Compound; Space group; Theory; Electrical resistivity at 300 K [uOhm cm]; lab value
Mg2Cu3Si; P63/mmc; PBEsol; 6.9; -
Li4Mg; R-3m, no. 166; r2SCAN; 9.3; -
GaTi3N2; P63/mmc; PBEsol; 59.4; -
orthorhombic Pt3Si; -; r2SCAN; 36.4; -
Tb5As4S; I4/m, no. 87; r2SCAN; 19.4; -
BaMg2Sn2; P4/nmm; r2SCAN; 53.9; -
Ti3Ru4Si; P4/mmm, no. 123; PBEsol; 14.8; -
Sc4Ni2In5; P2/m, no. 10; r2SCAN; 31.8; -
Pr2Pt3Si5; Ibam, no. 72; r2SCAN; 36.1; -
Nb5Sb4; I4/m, no. 87; r2SCAN; 53.4; -
Sc4ZnIn3; Im-3m; r2SCAN; 23.4; -
V3B2; P4/mbm, no. 127; PBEsol; 9.1; resistivity 19 μΩ cm